Computed values

| Crystal | Case | Method | Remark | Enthalpy at 298 K with respect to the infinitely separated reactants [kJ mol⁻¹] |
|---|---|---|---|---|
| silylation intermediate (IrCl(CO)3 + SiH4 → Ir(SiH3)(CO)3 + HCl, gas phase) | singlet, Ir–Cl not yet broken, Ir–Si already formed, no other reacting bond present | r²SCAN-D4//ωB97X-D3(BJ) | not checked against measurements | -50.5 |
| product complex of the gas-phase ligand exchange Cu(acac)2 + SiH2Cl2 → Cu(acac)Cl + SiH2ClOC(CH3)(CHC(CH3)(O)) | doublet; acac: acetylacetonate | ωB97M-V//ωB97X-D3(BJ) | not checked against measurements | -32.0 |
| the product complex of the gas-phase ligand exchange MoO2I2 + SiH(CH3)3 → MoH(O)2I + SiI(CH3)3 | singlet | ωB97M-V//ωB97X-D3(BJ) | not checked against measurements | 4.9 |
| pre-reaction complex of the gas-phase insertion Al(CH3)2Cl + SiCl2 → Al(SiCl3)(CH3)2 | spin multiplicity 1 | PW6B95-D3(BJ)//ωB97X-D3(BJ) | not checked against measurements | -87.2 |
| reactant complex of the gas-phase abstraction Pt(CH3)2(cod) + H → Pt(CH2)(CH3)(cod) + H2 | doublet; cod: 1,5-cyclooctadiene | r²SCAN-D4//ωB97X-D3(BJ) | not checked against measurements | -104.9 |
| product complex for the gas-phase ligand-exchange reaction HfF4 + Al(CH3)2Cl → HfClF3 + Al(CH3)2F | spin multiplicity 1 | r²SCAN-D4//ωB97X-D3(BJ) | not checked against measurements | -149.2 |
| an intermediate of the gas-phase ligand exchange TiCl4 + Al(C2H5)3 → Ti(C2H5)Cl3 + Al(C2H5)2Cl | singlet, with both the old and the new bonds | PW6B95-D3(BJ)//ωB97X-D3(BJ) | not checked against measurements | -67.0 |
| intermediate species in the vapor-phase ligand exchange of Ga(CH3)3 with AlH3 producing GaH(CH3)2 and AlH2(CH3) | S = 0, new bonds formed and old bonds not yet broken | r²SCAN-D4//ωB97X-D3(BJ) | not checked against measurements | -115.1 |
| product complex for the gas-phase abstraction reaction VCl4 + SiH3 → VCl3 + SiH3Cl | S = 1 | PBE0-D3(BJ)//ωB97X-D3(BJ) | not checked against measurements | -231.8 |
| intermediate in the gas-phase oxidative addition of SiH2Cl2 to RhCl(CO) to give RhH(SiHCl2)Cl(CO) | triplet state, old and new bonds both present | ωB97M-V//ωB97X-D3(BJ) | not checked against measurements | -43.7 |
| reactant complex of the gas-phase reaction Al(CH3CH(CH3)O)(CH3)2 + cyclo[OSiH2OSiH2OSiH2] → Al(OSiH2OSiH2OSiH2CH3)(CH3CH(CH3)O)(CH3) | singlet; second reactant: a molecular model of a siloxane ring of three Si; surface modeled: silica | ωB97M-V//ωB97X-D3(BJ) | not checked against measurements | -96.2 |
| prereaction complex for gas-phase formation of SiBr3NHNH2 and HBr from SiBr4 and N2H4 by protonolysis | spin multiplicity 1 | PBE0-D3(BJ)//ωB97X-D3(BJ) | not checked against measurements | -34.3 |
| product complex of the gas-phase ligand exchange Ir(acac)(CO)2 + SiH3N(CH3)2 → Ir(N(CH3)2)(CO)2 + SiH3OC(CH3)(CHC(CH3)(O)) | singlet; acac: acetylacetonate | PBE0-D3(BJ)//ωB97X-D3(BJ) | not checked against measurements | 70.8 |
| complex between the products NiCl and HCl of the gas-phase NiCl2 + H abstraction reaction | doublet spin state | PBE0-D3(BJ)//ωB97X-D3(BJ) | not checked against measurements | -148.2 |
| product complex for the gas-phase ligand-exchange reaction Al(CH3)3 + Si2H6 → AlH(CH3)2 + CH3SiH2SiH3 | spin multiplicity 1 | r²SCAN-D4//ωB97X-D3(BJ) | not checked against measurements | -22.9 |
| pre-reaction complex of the gas-phase oxidative addition W(CO)5 + Si2H6 → W(SiH3)2(CO)5 | spin multiplicity 1 | ωB97M-V//ωB97X-D3(BJ) | not checked against measurements | -102.7 |